Calculated properties

Measurements on Nb2O5 (phase not stated) find a density of 4.47 g/cm³ and a cohesive energy of 6.79 eV per atom. According to r²SCAN+rVV10, R-Nb₂O₅ (nonmagnetic calculation) has a theoretical density of 4.53 g/cm3 and a cohesive energy of 6.87 eV/atom. At the r2SCAN level, CuAlW2N4 in Pnnm shows a theoretical density of 11.34 g/cm3, an energy relative to competing phases of 184 meV/atom and a cohesive energy of 5.90 eV/atom. At the r2SCAN level, Ga₇C in P2₁/c shows a theoretical density of 5.51 g/cm3, an energy relative to competing phases of 56 meV/atom, a cohesive energy of 3.38 eV/atom and a density of states at the Fermi level of 0.25 per eV per atom. According to r2SCAN, YMo in P21/c has a theoretical density of 6.51 g/cm3, an energy relative to competing phases of 96 meV/atom, a cohesive energy of 4.78 eV/atom and a density of states at the Fermi level of 0.84 per eV per atom.